Relaxed structures from a DFT study of C on Ga's site in GaAlSb2 (P-4m2)

They can include metastable forms and reference structures, such as a clean host or a free molecule. Learned potentials proposed many of the starting structures, and made any amorphous part.

A periodic cell (Al12CGa11Sb24, charge -2, net moment 1 μB), relaxed in HSE06:
48
Lattice="-4.3383 -8.6766 -6.1288 4.3383 -8.6766 6.1288 -8.6766 4.3383 6.1288" pbc="T T T"
Al -2.251 -10.834 -3.172
Al -6.43 -6.549 -3.185
Al -2.249 -6.541 -3.155
Sb -2.222 -13.006 -1.593
Sb -6.508 -8.693 -1.583
Sb -2.168 -8.697 -1.569
Sb -6.499 -4.385 -1.603
Sb -2.182 -4.361 -1.588
Ga -0.07 -13.07 0.013
Ga -4.343 -8.705 -0.015
Ga -0.001 -8.705 0.017
Ga -8.706 -4.361 -0.05
Ga -4.342 -4.35 -0.031
C -12.919 -4.337 0.042
Ga -0.038 -4.313 0.029
Sb 0.01 -15.4 1.283
Sb 0.01 -1.975 1.268
Sb -4.384 -10.875 1.549
Sb 0.027 -10.867 1.528
Sb -8.682 -6.522 1.504
Sb -4.338 -6.525 1.512
Sb 0.026 -6.537 1.524
Sb -8.686 -2.203 1.513
Sb -4.338 -2.168 1.493
Al -2.09 -2.153 2.942
Al -2.161 -10.852 3.042
Al -6.505 -2.181 3.046
Al -6.555 -10.919 3.147
Al 2.167 -10.765 3.14
Al 2.166 -6.603 3.144
Al -6.513 -6.532 3.056
Al -2.152 -6.526 3.051
Sb -2.161 -4.315 4.54
Sb -6.54 -8.692 4.6
Sb -2.15 -8.69 4.602
Sb -6.509 -4.352 4.581
Sb -6.534 -0.021 4.591
Sb -6.714 -13.032 4.803
Sb 2.424 -8.682 4.819
Ga -4.349 -8.689 6.124
Ga 0.079 -8.653 6.099
Ga -0.018 -4.354 6.121
Ga -4.324 -4.342 6.119
Ga -4.344 -0.026 6.111
Sb -4.359 -6.509 7.665
Sb -0.042 -6.499 7.684
Sb -4.355 -2.187 7.671
Al -2.22 -6.459 9.273

A periodic cell (Al12CGa11Sb24, charge +1), relaxed in DD-RSH-CAM:
48
Lattice="-4.3383 -8.6766 -6.1288 4.3383 -8.6766 6.1288 -8.6766 4.3383 6.1288" pbc="T T T"
Al -6.495 -6.582 -3.137
Sb -2.179 -12.953 -1.57
Sb -6.56 -4.392 -1.597
Sb -2.231 -4.403 -1.609
Sb -6.526 -8.676 -1.524
Sb -2.189 -8.692 -1.494
Ga -4.326 -13.001 0.008
Ga -4.379 -8.708 0.048
Ga 0.012 -8.682 0.033
Ga -8.766 -4.37 -0.005
Ga -4.39 -4.363 -0.029
Sb -0.01 -15.47 1.296
Sb -0.014 -1.886 1.298
Sb -8.67 -6.513 1.536
Sb -4.323 -6.51 1.531
Sb -8.661 -2.189 1.503
Sb -4.35 -2.198 1.521
Sb -4.37 -10.883 1.604
Sb 0.041 -10.879 1.582
Sb 0.051 -6.478 1.571
Al -10.876 -6.429 2.995
Al -10.869 -2.274 2.983
Al -2.151 -2.09 2.989
Al -6.583 -10.869 3.135
Al -2.158 -10.85 3.081
Al -6.491 -6.496 3.06
Al -2.145 -6.489 3.06
Al -6.514 -2.191 3.062
Sb -2.109 -4.281 4.529
Sb -6.447 -8.666 4.582
Sb -2.062 -8.663 4.587
Sb -6.507 -4.343 4.599
Sb -6.522 -0.011 4.571
Sb -6.816 -13.012 4.8
Sb 2.432 -8.665 4.813
Ga -8.639 -8.723 6.078
Ga -4.267 -8.679 6.122
C 4.321 -8.675 6.129
Ga -4.3 -4.307 6.079
Ga -8.708 0.046 6.075
Ga -4.368 0.009 6.129
Ga 0.074 -8.653 6.219
Sb -4.326 -6.484 7.62
Sb -4.337 -2.166 7.644
Sb -0.056 -6.458 7.718
Al -6.429 -6.485 9.257
Al -2.258 -6.474 9.263
Al -6.431 -2.173 9.267

A periodic cell (Al12CGa11Sb24, net moment 1 μB), relaxed in DD-RSH-CAM:
48
Lattice="-4.3383 -8.6766 -6.1288 4.3383 -8.6766 6.1288 -8.6766 4.3383 6.1288" pbc="T T T"
Al -2.232 -6.573 -3.151
Al -2.231 -10.799 -3.147
Al -6.462 -6.544 -3.143
Sb -2.175 -12.969 -1.566
Sb -6.513 -8.672 -1.558
Sb -6.555 -4.373 -1.585
Sb -2.203 -4.385 -1.595
Sb -2.185 -8.69 -1.534
Ga -4.326 -13.009 0.01
Ga -4.365 -8.702 0.022
Ga 0.003 -8.681 0.023
Ga -8.77 -4.36 -0.017
Ga -4.373 -4.348 -0.029
Ga -0.024 -4.3 -0.015
C -0.011 -0.001 0.015
Sb -0.018 -15.414 1.299
Sb -0.017 -1.941 1.3
Sb -8.681 -6.513 1.534
Sb -4.328 -6.511 1.528
Sb -8.677 -2.188 1.523
Sb -4.34 -2.185 1.528
Sb -4.374 -10.871 1.591
Sb 0.047 -10.857 1.581
Sb 0.049 -6.5 1.571
Al -2.122 -2.121 2.985
Al -6.568 -10.89 3.141
Al -2.159 -10.846 3.069
Al -6.5 -6.506 3.056
Al -2.149 -6.5 3.061
Al -6.511 -2.185 3.059
Sb -2.121 -4.297 4.54
Sb -6.472 -8.672 4.584
Sb -2.085 -8.669 4.593
Sb -6.507 -4.345 4.59
Sb -6.524 -0.012 4.577
Sb -6.798 -13.022 4.781
Sb 2.429 -8.665 4.801
Ga -8.659 -8.713 6.119
Ga -4.288 -8.682 6.125
Ga -4.307 -4.315 6.096
Ga -4.35 0.005 6.117
Ga 0.087 -8.649 6.19
Sb -4.328 -6.491 7.641
Sb -0.042 -6.467 7.723
Sb -4.334 -2.164 7.656
Al -6.437 -6.464 9.268
Al -2.239 -6.466 9.267
Al -6.442 -2.195 9.274

A periodic cell (Al12CGa11Sb24, charge -1), relaxed in DD-RSH-CAM:
48
Lattice="-4.3383 -8.6766 -6.1288 4.3383 -8.6766 6.1288 -8.6766 4.3383 6.1288" pbc="T T T"
Al -2.26 -10.846 -3.161
Al -6.441 -6.524 -3.153
Al -2.256 -6.537 -3.154
Sb -2.172 -13 -1.559
Sb -6.497 -8.684 -1.585
Sb -2.182 -8.695 -1.579
Sb -6.549 -4.373 -1.57
Sb -2.174 -4.377 -1.568
Ga -0.008 -13.055 0.028
Ga -4.346 -8.709 -0.008
Ga -0.008 -8.691 -0.001
Ga -8.769 -4.367 -0.035
Ga -4.357 -4.343 -0.031
Ga -0.013 -4.329 0.022
C 0 -0.013 0.014
Sb -0.018 -15.38 1.308
Sb -0.014 -1.999 1.288
Sb -8.69 -6.529 1.521
Sb -4.326 -6.52 1.511
Sb -8.691 -2.198 1.52
Sb -4.328 -2.183 1.524
Sb -4.369 -10.868 1.569
Sb 0.05 -10.846 1.561
Sb 0.049 -6.539 1.564
Al -6.504 -6.531 3.047
Al -6.51 -2.188 3.049
Al -2.092 -2.159 2.973
Al -6.551 -10.918 3.137
Al -2.155 -10.855 3.061
Al 2.222 -10.8 3.145
Al -2.151 -6.522 3.061
Al 2.225 -6.573 3.151
Sb -6.508 -8.692 4.591
Sb -2.109 -8.688 4.604
Sb -6.504 -4.359 4.582
Sb -2.145 -4.32 4.552
Sb -6.527 -0.021 4.582
Sb -6.768 -13.037 4.764
Sb 2.427 -8.686 4.793
Ga -4.315 -8.695 6.12
Ga 0.1 -8.662 6.149
Ga -4.317 -4.343 6.114
Ga 0.006 -4.346 6.133
Ga -4.334 -0.014 6.099
Sb -4.335 -6.519 7.656
Sb -0.028 -6.492 7.702
Sb -4.334 -2.175 7.656
Al -2.213 -6.465 9.264

A periodic cell (Al12CGa11Sb24, charge -3), relaxed in DD-RSH-CAM with forces of up to 0.14 eV/Å left:
48
Lattice="-4.3383 -8.6766 -6.1288 4.3383 -8.6766 6.1288 -8.6766 4.3383 6.1288" pbc="T T T"
Al -2.245 -10.844 -3.152
Al -6.41 -6.569 -3.242
Al -2.218 -6.496 -3.123
Sb -6.468 -4.4 -1.655
Sb -2.288 -13.035 -1.621
Sb -6.515 -8.694 -1.605
Sb -2.173 -8.683 -1.59
Sb -2.192 -4.296 -1.597
Ga -0.168 -13.096 0.019
Ga -4.346 -8.704 -0.02
Ga -0.012 -8.676 0.016
Ga -8.63 -4.352 -0.048
Ga -4.346 -4.322 -0.032
C -12.689 -4.308 0.138
Ga -0.083 -4.261 0.051
Sb 0.099 -15.414 1.296
Sb 0.068 -1.926 1.279
Sb -0.005 -10.87 1.486
Sb -8.68 -6.515 1.519
Sb -4.362 -6.509 1.506
Sb -0.005 -6.492 1.514
Sb -8.679 -2.185 1.523
Sb -4.339 -2.128 1.482
Sb -4.423 -10.868 1.57
Al -2.067 -2.151 2.904
Al -2.176 -10.84 3.026
Al -2.178 -6.513 3.047
Al 2.084 -10.688 3.148
Al -6.522 -6.527 3.074
Al -6.494 -2.153 3.051
Al -6.59 -10.917 3.167
Al 2.098 -6.654 3.157
Sb -2.191 -4.295 4.527
Sb -6.613 -8.687 4.622
Sb -2.216 -8.681 4.597
Sb -6.507 -4.334 4.579
Sb -6.562 -0.001 4.609
Sb -6.642 -13.014 4.839
Sb 2.467 -8.676 4.86
Ga 0.063 -8.639 6.001
Ga -4.413 -8.666 6.142
Ga -4.327 -4.333 6.149
Ga -0.059 -4.348 6.133
Ga -4.351 -0.017 6.112
Sb -4.405 -6.501 7.709
Sb -0.067 -6.516 7.678
Sb -4.396 -2.165 7.699
Al -2.234 -6.437 9.291

A periodic cell (Al12CGa11Sb24, charge -2, net moment 1 μB), relaxed in DD-RSH-CAM:
48
Lattice="-4.3383 -8.6766 -6.1288 4.3383 -8.6766 6.1288 -8.6766 4.3383 6.1288" pbc="T T T"
Al -2.256 -10.834 -3.169
Al -6.434 -6.552 -3.189
Al -2.245 -6.541 -3.15
Sb -2.225 -13.011 -1.604
Sb -6.501 -8.692 -1.59
Sb -2.172 -8.697 -1.577
Sb -6.519 -4.389 -1.613
Sb -2.19 -4.356 -1.595
Ga -0.077 -13.085 0.012
Ga -4.34 -8.714 -0.01
Ga -0.001 -8.694 0.014
Ga -8.718 -4.365 -0.046
C -12.921 -4.337 0.044
Ga -4.354 -4.341 -0.04
Ga -0.042 -4.305 0.022
Sb 0.015 -15.412 1.3
Sb 0.009 -1.967 1.276
Sb 0.034 -10.869 1.526
Sb -8.685 -6.524 1.515
Sb -4.339 -6.518 1.506
Sb 0.033 -6.523 1.538
Sb -8.688 -2.2 1.514
Sb -4.335 -2.17 1.506
Sb -4.385 -10.88 1.565
Al -2.085 -2.153 2.945
Al -2.155 -10.853 3.041
Al -2.154 -6.527 3.048
Al -6.508 -2.181 3.047
Al -6.559 -10.924 3.148
Al 2.165 -10.763 3.143
Al 2.172 -6.609 3.148
Al -6.511 -6.535 3.055
Sb -2.163 -4.317 4.53
Sb -6.544 -8.696 4.598
Sb -2.136 -8.69 4.596
Sb -6.504 -4.355 4.577
Sb -6.534 -0.016 4.584
Sb -6.722 -13.032 4.797
Sb 2.435 -8.686 4.806
Ga -4.344 -8.682 6.124
Ga 0.094 -8.658 6.099
Ga -0.019 -4.35 6.119
Ga -4.319 -4.342 6.122
Ga -4.339 -0.024 6.108
Sb -4.362 -6.506 7.677
Sb -0.043 -6.498 7.686
Sb -4.356 -2.184 7.676
Al -2.218 -6.453 9.273
